Calculated properties

monoclinic HfO2 (P21/c), interstitial Cu, charge +2, spin 1/2, about Ci symmetry, nucleus: Hf with 7 O at 2.03 to 2.25 Å, 3.78 Å from the atom with the most spin, mean of 2 alike by DD-PBE0 on HSE06 geometries => Voronoi spin population of the atom 0.002 electrons
Ni (Fm-3m), O migration by the interstitial mechanism, ferromagnetic, at the highest saddle for diffusion in three dimensions, O next to 4 Ni by RPBE (remark: rough, from a coarse k-mesh) => defect relaxation volume 12.3 Å³